mBEEF run on AlB2-type MgB2 in P6/mmm, +3% uniaxial strain along [11-20] finished: computed band gap = 0.00 eV [observed: unstrained MgB2 (P6/mmm): band gap = 0 eV (a metal, no gap)]
HSE12 run on ZnMg2SSe2 in Cmc2_1 finished: computed band gap = 3.87 eV